When hexagonal CuH (space group P63mc) is calculated with HSE06+D3, the second-order elastic constant C33 is 181 GPa, the second-order elastic constant C44 is 43.9 GPa and the second-order elastic constant C66 is 39.9 GPa.